| compound | case | functional | remark | result |
|---|---|---|---|---|
| isolated slab with 6 metal-atom layers built from bulk ferroelectric Pca21 ZrO2 in the (010) orientation | P ∥ c, 2 HF(ads) per face, 27 Å² cell | r²SCAN+rVV10 | not checked against measurements; sensitive to the arrangement of H | interlayer separation Δz between cation planes 1 and 2 (plane 1 on the higher-vacuum-level side) 2.485 angstrom; interlayer separation Δz between cation planes 2 and 3 (plane 1 on the higher-vacuum-level side) 2.680 angstrom; interlayer separation Δz between cation planes 3 and 4 (plane 1 on the higher-vacuum-level side) 2.392 angstrom; interlayer separation Δz between cation planes 4 and 5 (plane 1 on the higher-vacuum-level side) 2.675 angstrom; interlayer separation Δz between cation planes 5 and 6 (plane 1 on the higher-vacuum-level side) 2.499 angstrom |
| a free-standing (111) film of 5 cation layers cut from non-polar orthorhombic (Pbcn) HfO2 | indexed on a 4.9 × 5.7 × 5.2 Å cell, with 2 × (O replaced by NH) on each face per 48 Å² cell | r²SCAN+rVV10 | not checked against measurements; it may have no barrier to the lower form; sensitive to the arrangement of H; only metastable | interlayer separation Δz between cation planes 1 and 2 (plane 1 on the higher-vacuum-level side) 2.984 angstrom; interlayer separation Δz between cation planes 2 and 3 (plane 1 on the higher-vacuum-level side) 3.031 angstrom; interlayer separation Δz between cation planes 3 and 4 (plane 1 on the higher-vacuum-level side) 2.971 angstrom; interlayer separation Δz between cation planes 4 and 5 (plane 1 on the higher-vacuum-level side) 2.843 angstrom |
| slab model of the orthorhombic Pbcn Hf0.5Zr0.5O2 (001) surface (free-standing, 4 cation layers) | 5.0 x 5.7 x 5.2 Å reference cell for hkl, interleaved Hf and Zr planes, uncovered surfaces | r²SCAN+rVV10 | not checked against measurements | interlayer spacing between cation layers 1 and 2 (numbered from the surface, averaged over both faces) 2.552 angstrom; interlayer spacing between cation layers 2 and 3 (numbered from the surface, averaged over both faces) 2.665 angstrom |